[DFT-r2SCAN] scandium titanium vanadium phosphide (ScTiV2P2) [I4mm], same cell size and shape as ScZrV2P2: density of states within about 0.2 eV of the Fermi level = 0.401 states/eV per atom
[DFT-r2SCAN] intermetallic LaPd2Pt2Ag [Imm2], same cell size and shape as SrPd2Pt2Ag: density of states within about 0.2 eV of the Fermi level = 0.750 states/eV per atom
[DFT-PBEsol] zinc scandium oxide (Zn2Sc6O) [Fm-3m]: density of states within about 0.2 eV of the Fermi level = 0.795 states/eV per atom, shear modulus (Hill average) = 55.37 GPa, Young's modulus (Hill average) = 135.7 GPa, elastic constant C11 = 142.6 GPa, elastic constant C12 = 52.38 GPa, elastic constant C44 = 63.53 GPa
[DFT-HSE06] CoCuAl2 [Pmc21]: density of states within about 0.2 eV of the Fermi level = 0.270 states/eV per atom
[MS2] Y3ScO [Pm-3m]: density of states within about 0.2 eV of the Fermi level = 1.294 states/eV per atom
[DFT-PBEsol] lithium nickel phosphide (LiNi2P2) [I4/mmm], +1.5% (001) biaxial strain: density of states within about 0.2 eV of the Fermi level = 0.487 states/eV per atom, energy relative to the unstrained cell = 3.400 meV/atom, mean in-plane stress, positive in tension = 2.912 GPa
[DFT-HSE06] BaAs2 [P21/m], on the lattice of CaAs2: density of states within about 0.2 eV of the Fermi level = 0.071 states/eV per atom
[r2SCAN+rVV10] intermetallic RuSn2 [I4/mcm]: density of states within about 0.2 eV of the Fermi level = 0.566 states/eV per atom
[DFT-r2SCAN] intermetallic Pt2Au [I4/mmm]: density of states within about 0.2 eV of the Fermi level = 1.196 states/eV per atom, mean Fermi velocity = 3.716 10⁵ m/s, Drude plasma energy (mean over directions) = 6.322 eV, Drude plasma energy (in the basal plane) = 6.643 eV, Drude plasma energy (along c) = 5.624 eV, resistivity times mean free path, ρλ (mean over directions) = 6.693 10⁻¹⁶ Ω m²
[DFT (LDA)] intermetallic TiRuCoGa [F-43m], at a pressure of 8 GPa: density of states within about 0.2 eV of the Fermi level = 0.124 states/eV per atom
[DFT-HSE06] intermetallic TaPt2 [Cmcm], +1.5% strain along [100], no Poisson relaxation: density of states within about 0.2 eV of the Fermi level = 0.281 states/eV per atom, energy relative to the unstrained cell = 5.054 meV/atom, uniaxial stress, positive in tension = 6.644 GPa
[HISS] zirconium nickel oxide (Zr3NiO) [Cmcm], -1% (001) biaxial strain: density of states within about 0.2 eV of the Fermi level = 0.429 states/eV per atom, energy relative to the unstrained cell = 3.626 meV/atom, mean in-plane stress, positive in tension = -3.659 GPa
[OFR2] MnIr2 [Cmmm]: density of states within about 0.2 eV of the Fermi level = 0.952 states/eV per atom, spin polarisation near the Fermi level = 54.32 %, largest spin moment on one atom = 3.009 μB
[rMS-RPBEl] intermetallic Ta3In [P4/mmm], ε_[001] = +2.4%, uniaxial: density of states within about 0.2 eV of the Fermi level = 0.530 states/eV per atom, mean Fermi velocity = 3.909 10⁵ m/s, energy relative to the unstrained cell = 4.168 meV/atom, uniaxial stress, positive in tension = 3.049 GPa
[DFT-r2SCAN] Al1 In2 O2 Se2 [C2/m]: density of states within about 0.2 eV of the Fermi level = 0.258 states/eV per atom
[DFT-PBEsol] tungsten hafnium silicide (WHfSi2) [Imm2]: density of states within about 0.2 eV of the Fermi level = 0.351 states/eV per atom, mean Fermi velocity = 5.385 10⁵ m/s, shear modulus (Hill average) = 47.07 GPa, Young's modulus (Hill average) = 129.6 GPa, Drude plasma energy (mean over directions) = 4.473 eV, resistivity times mean free path, ρλ (mean over directions) = 15.51 10⁻¹⁶ Ω m²
[DFT-HSE06] alpha-zirconium [P63/mmc], +1.5% shear, axes [11-20] and [0001]: density of states within about 0.2 eV of the Fermi level = 0.604 states/eV per atom, mean Fermi velocity = 4.812 10⁵ m/s
[DFT-HSE06] intermetallic Ba2AuIn3 [Cm]: density of states within about 0.2 eV of the Fermi level = 0.555 states/eV per atom
[r2SCAN+rVV10] intermetallic Pd5In [P-62m], same cell size and shape as Ag5In: density of states within about 0.2 eV of the Fermi level = 0.837 states/eV per atom
[optB86b-vdW] ordered NbTaGe0.5Si0.5 [P4mm]: density of states within about 0.2 eV of the Fermi level = 0.546 states/eV per atom
[DFT-HSE06] RuRhPtAl3 [Amm2], -1.5% biaxial strain in the (001) plane: density of states within about 0.2 eV of the Fermi level = 0.149 states/eV per atom, energy relative to the unstrained cell = 8.118 meV/atom, mean in-plane stress, positive in tension = -6.535 GPa
[AM05] lanthanum nickel aluminum germanide (LaNiAl4Ge2) [R-3m]: density of states within about 0.2 eV of the Fermi level = 0.238 states/eV per atom
[vdW-DF3-opt2] intermetallic NbGa [Cmcm]: density of states within about 0.2 eV of the Fermi level = 0.272 states/eV per atom, mean Fermi velocity = 4.155 10⁵ m/s
[DFT-PBEsol] LaSc2Ga3 [P4/mmm], +1.6% biaxial strain in the (001) plane, other dimensions held: density of states within about 0.2 eV of the Fermi level = 0.518 states/eV per atom, energy relative to the unstrained cell = 5.096 meV/atom, mean in-plane stress, positive in tension = 2.398 GPa
[DFT (LDA)] intermetallic NbRh5 [Cmmm], +1.2% (001) biaxial strain: density of states within about 0.2 eV of the Fermi level = 0.873 states/eV per atom
[DFT-PBEsol] hexagonal Pd2Ge [P-62m]: density of states within about 0.2 eV of the Fermi level = 0.242 states/eV per atom
[DFT-r2SCAN] BaLa3Pd [Pm-3m]: density of states within about 0.2 eV of the Fermi level = 2.253 states/eV per atom, Drude plasma energy (mean over directions) = 2.908 eV, resistivity times mean free path, ρλ (mean over directions) = 12.70 10⁻¹⁶ Ω m²
[MGGAC] ordered Hf0.5Zr0.5Mo [Fm-3m], same cell size and shape as HfTaMo2 (remark: doubtful: the average over energy may be far from the value at the Fermi level itself, and can even change the other way): density of states within about 0.2 eV of the Fermi level = 1.546 states/eV per atom
[PBEsol+SOC] silver selenide [P-3m1]: density of states within about 0.2 eV of the Fermi level = 0.282 states/eV per atom, mean Fermi velocity = 4.176 10⁵ m/s
[DFT (LDA)] intermetallic CaScLi2Ga2 [P-3m1]: density of states within about 0.2 eV of the Fermi level = 0.631 states/eV per atom
[DFT-r2SCAN] intermetallic TaNi2Ga [Fm-3m]: density of states within about 0.2 eV of the Fermi level = 0.504 states/eV per atom, mean Fermi velocity = 3.936 10⁵ m/s
[DFT-PBEsol] B1 indium nitride, ε_[111] = -1%, uniaxial: density of states within about 0.2 eV of the Fermi level = 0.015 states/eV per atom, energy relative to the unstrained cell = 1.184 meV/atom, uniaxial stress, positive in tension = -3.007 GPa